Calculated properties

crystal & space group & lab value & functional & bulk modulus [GPa] \\
\hline
S & Pm-3m & S (orthorhombic, Fddd): bulk modulus = 7.7 GPa & r²SCAN+D4 & 92 \\